| Formula | Space group | Functional | Volume [Å³ per atom] |
|---|---|---|---|
| La$_{2}$MoMnSi$_{2}$C | Cm | DFT (r2SCAN) | 19.7 |
| SrPt$_{2}$GeSi | P4/nmm | DFT (r2SCAN) | 19.0 |